DFT results

| Formula | Space group | System | Method | Result |
|---|---|---|---|---|
| CaGd2O4 | Fd-3m | - | r2SCAN meta-GGA | mass density 6.03 g/cm³; formation energy ΔEcp relative to the most competing phases 78 meV atom⁻¹; cohesion energy 6.57 eV atom⁻¹ |
| tetragonal Ba2Zn4Mn2As2Te5 | I-4m2 | - | r2SCAN+rVV10 | mass density 5.68 g/cm³; formation energy ΔEcp relative to the most competing phases 84 meV atom⁻¹; cohesion energy 3.27 eV atom⁻¹ |
| monoclinic Ag2BiGeO5 | P21/c | - | r2SCAN+rVV10 | mass density 7.03 g/cm³; formation energy ΔEcp relative to the most competing phases 126 meV atom⁻¹; cohesion energy 3.99 eV atom⁻¹ |
| monoclinic Lu2B4O9 | C2 | - | r2SCAN meta-GGA | mass density 4.31 g/cm³; formation energy ΔEcp relative to the most competing phases 114 meV atom⁻¹; cohesion energy 6.86 eV atom⁻¹ |
| monoclinic MnMoF5 | C2/c | - | r2SCAN+U | mass density 4.02 g/cm³; formation energy ΔEcp relative to the most competing phases 38 meV atom⁻¹ |
| triclinic Rh3F4 | P-1 | - | r2SCAN meta-GGA | mass density 7.39 g/cm³; formation energy ΔEcp relative to the most competing phases 84 meV atom⁻¹; cohesion energy 4.13 eV atom⁻¹; DOS at EF 0.37 per eV per atom |
| triclinic silicon monoselenide | P-1 | - | r2SCAN+rVV10 | mass density 3.58 g/cm³; formation energy ΔEcp relative to the most competing phases 27 meV atom⁻¹; cohesion energy 4.11 eV atom⁻¹ |
| Ni2ZnAs2 | Pnnm | - | r2SCAN+rVV10 | mass density 7.65 g/cm³; formation energy ΔEcp relative to the most competing phases 68 meV atom⁻¹; cohesion energy 3.74 eV atom⁻¹; DOS at EF 0.46 per eV per atom |
| rhombohedral LiLa2FeO6 | R-3 | - | r2SCAN+U | mass density 6.43 g/cm³; formation energy ΔEcp relative to the most competing phases -28 meV atom⁻¹ |
| HfWO5 | P-1 | - | r2SCAN meta-GGA | mass density 8.57 g/cm³; formation energy ΔEcp relative to the most competing phases 28 meV atom⁻¹; cohesion energy 7.00 eV atom⁻¹ |
| orthorhombic IrSF | Pbcn | - | r2SCAN+rVV10 | mass density 9.43 g/cm³; formation energy ΔEcp relative to the most competing phases 156 meV atom⁻¹; cohesion energy 4.70 eV atom⁻¹; DOS at EF 0.03 per eV per atom |
| monoclinic LaYTiO5 | P21/c | - | r2SCAN+rVV10 | mass density 6.14 g/cm³; formation energy ΔEcp relative to the most competing phases 15 meV atom⁻¹; cohesion energy 7.22 eV atom⁻¹ |
| monoclinic Hf2TaC | C2 | - | r2SCAN meta-GGA | mass density 13.69 g/cm³; formation energy ΔEcp relative to the most competing phases 48 meV atom⁻¹; cohesion energy 7.61 eV atom⁻¹; DOS at EF 0.72 per eV per atom |
| tetragonal Ca2MgMn2P2O2 | I4/mmm | - | r2SCAN meta-GGA | mass density 3.60 g/cm³; cohesion energy 4.51 eV atom⁻¹ |
| Ti5W3In2 | R-3m | - | r2SCAN meta-GGA | mass density 10.05 g/cm³; formation energy ΔEcp relative to the most competing phases 125 meV atom⁻¹; cohesion energy 5.27 eV atom⁻¹; DOS at EF 0.86 per eV per atom |
| rhombohedral MnCo2CuInSi | R3m | - | r2SCAN meta-GGA | mass density 7.85 g/cm³; formation energy ΔEcp relative to the most competing phases 135 meV atom⁻¹; cohesion energy 4.15 eV atom⁻¹; DOS at EF 0.35 per eV per atom |
| tetragonal Cr3ZnB | P-4m2 | - | r2SCAN meta-GGA | mass density 6.83 g/cm³; formation energy ΔEcp relative to the most competing phases 62 meV atom⁻¹; cohesion energy 3.77 eV atom⁻¹; DOS at EF 0.33 per eV per atom |
| GeC | P-3 | - | r2SCAN+rVV10 | mass density 4.22 g/cm³; formation energy ΔEcp relative to the most competing phases 63 meV atom⁻¹; cohesion energy 5.82 eV atom⁻¹; DOS at EF 0.04 per eV per atom |
| monoclinic BaV2Sb2 | P21/m | - | r2SCAN meta-GGA | mass density 5.80 g/cm³; formation energy ΔEcp relative to the most competing phases 66 meV atom⁻¹; cohesion energy 3.89 eV atom⁻¹; DOS at EF 0.46 per eV per atom |
| SrNb2O4 | P21/c | - | r2SCAN meta-GGA | mass density 5.97 g/cm³; cohesion energy 6.61 eV atom⁻¹ |
| orthorhombic Sr3Y2Si3 | Cmce | - | r2SCAN meta-GGA | mass density 3.73 g/cm³; formation energy ΔEcp relative to the most competing phases 62 meV atom⁻¹; cohesion energy 4.02 eV atom⁻¹; DOS at EF 0.46 per eV per atom |
| monoclinic Mn2Ni3Ga | C2/m | - | OFR2 | mass density 8.52 g/cm³; DOS at EF 0.39 per eV per atom |
| Mn2Rh2S5 | P3m1 | - | r2SCAN+rVV10 | mass density 5.02 g/cm³; formation energy ΔEcp relative to the most competing phases 25 meV atom⁻¹; cohesion energy 4.60 eV atom⁻¹ |
| rhombohedral Nb2FeC | R-3m | - | r2SCAN meta-GGA | mass density 7.50 g/cm³; formation energy ΔEcp relative to the most competing phases 207 meV atom⁻¹; cohesion energy 6.52 eV atom⁻¹; DOS at EF 0.42 per eV per atom |
| orthorhombic LaAsS | Pnma | - | r2SCAN+rVV10 | mass density 5.74 g/cm³; formation energy ΔEcp relative to the most competing phases -101 meV atom⁻¹; cohesion energy 5.38 eV atom⁻¹; DOS at EF 0.00 per eV per atom |
| monoclinic AlOsO4 | C2/m | - | r2SCAN meta-GGA | mass density 7.94 g/cm³; cohesion energy 5.86 eV atom⁻¹ |
| orthorhombic Mg3ScN3 | Pnma | - | r2SCAN meta-GGA | mass density 3.04 g/cm³; formation energy ΔEcp relative to the most competing phases 241 meV atom⁻¹; cohesion energy 4.40 eV atom⁻¹ |
| monoclinic NbCO4 | P21/c | - | r2SCAN+rVV10 | mass density 3.58 g/cm³; formation energy ΔEcp relative to the most competing phases 64 meV atom⁻¹; cohesion energy 6.48 eV atom⁻¹ |
| YZr2Te3 | P-62m | - | r2SCAN+rVV10 | mass density 7.07 g/cm³; formation energy ΔEcp relative to the most competing phases 86 meV atom⁻¹; cohesion energy 5.15 eV atom⁻¹; DOS at EF 0.66 per eV per atom |
| monoclinic TaSi | C2/m | spin-paired calculation | r2SCAN meta-GGA | mass density 10.91 g/cm³; cohesion energy 6.64 eV atom⁻¹; DOS at EF 0.333 per eV per atom |
| orthorhombic CdMn3Se4 | Pmma | - | r2SCAN+rVV10 | mass density 6.02 g/cm³; formation energy ΔEcp relative to the most competing phases 42 meV atom⁻¹; cohesion energy 3.65 eV atom⁻¹ |
| triclinic PdRu2O4 | P-1 | - | r2SCAN meta-GGA | mass density 7.49 g/cm³; formation energy ΔEcp relative to the most competing phases 296 meV atom⁻¹; cohesion energy 4.73 eV atom⁻¹; DOS at EF 0.37 per eV per atom |